Calculated properties

Formula  Space group  System  Functional  Remark  Result
orthorhombic Nb2BaNaO6  No. 65  neutral oxygen interstitial, 30-atom cell, from the pure elements  DFT-LDA  doubtful: it includes the strain energy of another functional's geometry  formation enthalpy -1.64 eV
Pb2Sn4S3Se3  P2/m  (110) surface, 3.6 Å film  HSE06 hybrid DFT  -  ionization potential (IP) 4.91 eV
monoclinic GeGaF5  No. 15  -  DFT (PBEsol)  -  average distance from Ge to its 7 nearest neighbors 2.555 Å
rhombohedral Pt3Te2  No. 155  -  DFT (PBEsol)  -  lowest optical-branch frequency at the BZ center (negative for an imaginary mode) 100.0 cm⁻¹
trigonal Ca2RaAs2  No. 164  (11-20)-oriented surface, 7.3 Å film  HSE06 hybrid DFT  -  surface energy per unit area 0.72 J/m2
Sn2NbS6  -  tin-site aluminum in a sheet, 1 in 8  DFT (PBEsol)  -  work function Φ 6.08 eV
trigonal Mo2TiSi2C5  No. 156  neutral carbon vacancy (site 1 of 5), 40-atom cell  HSE06 hybrid DFT  -  electronic density of states near the Fermi level (within about 0.4 eV) 0.332 states/eV per atom
monoclinic Sn2ZnSr  No. 11  (010)-oriented surface, 4.5 Å film  r2SCAN meta-GGA  -  ⟨dNN⟩ 2.825 Å; separation of the film's two opposite outermost atomic planes 2.679 Å; minimum nearest-neighbour distance 2.645 Å
monoclinic SnTi2Hf2S10  No. 12  2D slab, 2 layers  rVV10  -  harmonic average of the effective mass of holes over crystal directions 0.330 mₑ
V2Pt3  I4/mmm  neutral C interstitial, 25-atom cell, Pt-rich  r2SCAN meta-GGA  -  formation enthalpy 0.77 eV
SrIr2As2  I4/mmm  -  DFT-LDA  doubtful: it includes the strain energy of another functional's geometry  formation energy from the elements -0.56 eV per atom
orthorhombic ScGe3  No. 63  neutral germanium vacancy (site 2 of 3), 32-atom cell, Ge-rich  r2SCAN+SOC  doubtful: it includes the strain energy of another functional's geometry  formation enthalpy 1.30 eV
orthorhombic Al4La  No. 71  lanthanum-site hafnium, 1 in 5  HSE12s  -  electronic density of states near the Fermi level (within about 0.4 eV) 0.440 states/eV per atom
orthorhombic NiCuMg2Ge2  No. 72  -  MACE-MPA-0 (machine-learned potential)  -  bulk modulus B 75 GPa
YAlO3  Pnma  (001) surface, 10.3 Å film  r2SCAN meta-GGA  -  surface energy per unit area 1.80 J/m2
monoclinic Y4SrSe5  No. 12  (100)-oriented surface, 11.8 Å film  HSE06 hybrid DFT  -  electronic density of states near the Fermi level (within about 0.2 eV) 0.336 states/eV per atom
monoclinic TiZrGeSi3  No. 5  (100)-oriented surface, 4.3 Å film  WC  -  work function Φ 3.88 eV
monoclinic Zn2Cd3S5  No. 5  (100)-oriented surface, 4.5 Å film  HSE06 hybrid DFT  -  surface energy per unit area 0.67 J/m2
hexagonal CaBaAs2  No. 187  (11-20)-oriented surface, 9.4 Å film  PET-OMAD-S (machine-learned potential)  -  surface energy per unit area 0.69 J/m2
orthorhombic GaAl23Cu12Ir12  No. 35  -  r2SCAN+D3(BJ)-ATM  -  electronic density of states near the Fermi level (within about 0.4 eV) 0.086 states/eV per atom
rhombohedral Mg4RbSb3  No. 166  neutral antimony vacancy (8-fold site), 32-atom cell  r2SCAN meta-GGA  doubtful  total spin moment ms of the cell 1 μ_B
tetragonal Bi2Cu2O2SSe  No. 99  2D slab, 2 layers  r2SCAN+rVV10  doubtful  work function Φ 6.29 eV
Pt  -  slab model of the (111) surface, about 9 Å thick  DFT-LDA  -  computed band-gap energy 0.00 eV
hexagonal Pt3SrSi2  No. 191  silicon-site indium, 1 in 12  r2SCAN+rVV10+SOC  -  electronic density of states near the Fermi level (within about 0.4 eV) 0.447 states/eV per atom
monoclinic GaIn3Te2Se2  No. 6  -  HSE06+D3  doubtful: the cell may not be fully relaxed  mean atomic volume 32.6 Å³ per atom
monoclinic Co4NbTi3Si4  No. 6  -  DFT (PBEsol)  -  electronic density of states near the Fermi level (within about 0.4 eV) 0.654 states/eV per atom; ΔH_mix relative to NbCoSi (R-3m) and TiCoSi (R-3m) -1.554 meV per atom
Ti6BSb2  P-62m  Mo substituting for Ti (14-fold site), 1 in 18  HSE06 hybrid DFT  -  electronic density of states near the Fermi level (within about 0.4 eV) 0.464 states/eV per atom
tetragonal RuTi2  No. 139  (100)-oriented surface, 6.1 Å film  r2SCAN meta-GGA  -  surface energy per unit area 2.66 J/m2
Ca4IrCu  C2/c  (001) surface, 10.6 Å film  PET-OMAD-S (machine-learned potential)  -  surface energy per unit area 0.68 J/m2
monoclinic Ni8PtFeMn2  No. 8  -  HSE06 hybrid DFT  doubtful: it includes the strain energy of another functional's geometry  formation energy from the elements -0.32 eV per atom
InAlSbAs  P3m1  (11-20) surface, 4.3 Å film  r2SCAN meta-GGA  -  surface energy per unit area 0.47 J/m2
rhombohedral Co2Fe2Ge  No. 166  (0001)-oriented surface, 4.1 Å film  WC  -  magnetic moment per atom 1.66 μB/atom